Calculated properties

LAK on r²SCAN geometries predicts that a Ga atom (bonded to 4 O; 2.82 Å from the defect) at interstitial H (charge +1; as a hydroxyl; nearest metals Ga at 2.4 Å, Ga at 2.7 Å, Zn at 2.7 Å, Ga at 2.8 Å and Ga at 3.2 Å) in amorphous InGaZnO4 (remark: such values missed their lab check; a learned potential made the glass; includes a lasting rearrangement of the glass) has a quadrupole coupling C_Q of ⁷¹Ga of 21.6 MHz.